crystal & space group & system & functional & remark & result \\
\hline
Sr4SbBiO & #107 & - & DFT (PBEsol) & without LO-TO splitting & maximum zone-center phonon frequency (no LO-TO splitting) 279 1/cm \\
Ta2Nb3Mn & #166 & - & AM05 & - & average DOS within approximately ±0.2 eV of the Fermi level 0.545 states/eV per atom \\
cobalt monogermanide & #191 & - & MACE-MPA-0 (machine-learned potential) & without LO-TO splitting & maximum zone-center phonon frequency (no LO-TO splitting) 323 1/cm \\
TaSc2Ru3 & P4/mmm & on the lattice of TaTi2Ru3 & DFT (r2SCAN) & without LO-TO splitting & maximum zone-center phonon frequency (no LO-TO splitting) 364 1/cm \\
Ir2CuZn & #99 & - & DFT (PBEsol) & - & Debye temperature from elastic constants 352.3 K \\
NaAg2ScCl6 & R-3 & - & DD-r2SCANH & - & computed smallest valence-to-conduction band gap at the same k-point 6.174 eV \\
lanthanum oxybromide & #129 & - & DFT (PBEsol) & - & ΔEf -3.14 eV atom⁻¹ \\
MgZr4Cu & #123 & - & DFT (r2SCAN) & - & average DOS within approximately ±0.4 eV of the Fermi level 0.776 states/eV per atom \\
HgZn2S3 & R3m & - & MACE-MPA-0 (machine-learned potential) & - & shear modulus (VRH average) 24.33 GPa; isotropic Young's modulus in the Voigt–Reuss–Hill (VRH) scheme 64.46 GPa; single-crystal elastic constant C11 92.25 GPa; single-crystal elastic constant C12 45.15 GPa; single-crystal elastic constant C13 40.13 GPa; single-crystal elastic constant C33 117.6 GPa \\
Hf2Zr3Zn & #123 & - & DFT (PBEsol) & - & ΔEf -0.07 eV atom⁻¹ \\
Cd3Mg2STe4 & #160 & - & PET-OMAD-S (machine-learned potential) & - & ΔEf -0.60 eV atom⁻¹ \\
Sc2CuGa & #123 & - & DFT (PBEsol) & - & computed band-gap energy 0.00 eV \\
MgHgSe2 & P-4m2 & +3.6% biaxial strain in the (001) plane, other dimensions held & hybrid DFT (HSE06) & - & computed smallest valence-to-conduction band gap at the same k-point 1.314 eV; strain energy per atom 22.92 meV atom⁻¹; mean in-plane normal stress in the tension-positive convention 3.370 GPa \\
molybdenum phosphide & #109 & - & DFT (r2SCAN) & - & basal-plane resistivity scaling figure of merit (ρ0λ) 11.90 10⁻¹⁶ Ω m²; (ρλ)_c 9.592 10⁻¹⁶ Ω m² \\
sodium tantalum oxide & #148 & - & DFT (PBEsol) & - & minimum optical phonon frequency ω_min at the Γ point (imaginary modes negative) 112.0 1/cm; average lattice thermal conductivity at 300 K 4.704 W/(m K); 300 K lattice thermal conductivity (LTC) transverse to the c axis 5.889 W/(m K); orientation-averaged phonon thermal conductivity at 300 K for isotopically pure material 4.705 W/(m K) \\
GaAl4BP6 & #8 & - & r2SCAN+D3(BJ) & - & effective mass of electrons 0.36 mₑ \\